DFT results

* CaMnSi2O6 in R-3, -3% [11-20] uniaxial strain, lateral dimensions fixed: HSE06 (remark: doubtful: two programs disagree under PBEsol) elastic strain energy 6.975 meV/atom
* B2 PdAl in Pm-3m, [110]–[001] shear strain: +2.25%: MACE-MPA-0 (machine-learned potential) elastic strain energy 1.744 meV/atom, shear stress component 1.732 GPa
* Pb4SiGe3 in P3m1, -2.25% (10-10) biaxial strain: SevenNet-0 (machine-learned potential) elastic strain energy 3.205 meV/atom, direction-averaged in-plane stress σip (positive for tension) -0.655 GPa
* β′-MoO3 in P21/c, -1% biaxial strain in the (001) plane: PBEsol elastic strain energy 0.781 meV/atom, direction-averaged in-plane stress σip (positive for tension) -0.973 GPa
* NbIr3 in Pm-3m, +3% [110] uniaxial strain, lateral dimensions fixed: PET-MAD-S 1.6 (machine-learned potential) elastic strain energy 21.36 meV/atom, uniaxial stress σ (positive in tension) 14.45 GPa
* ceria (CeO2) in Fm-3m, +0.75% uniaxial strain along [001]: SOGGA elastic strain energy 0.607 meV/atom, uniaxial stress σ (positive in tension) 2.305 GPa
* Pt2B in P6_3/mmc, +2.25% biaxial strain parallel to (0001), zero out-of-plane strain: PET-OMat-S (machine-learned potential) elastic strain energy 16.02 meV/atom, direction-averaged in-plane stress σip (positive for tension) 8.325 GPa
* Na2CsNbO4 in I-42m, -2% (001) biaxial strain: BLYP+D3(BJ) elastic strain energy 4.488 meV/atom, direction-averaged in-plane stress σip (positive for tension) -2.057 GPa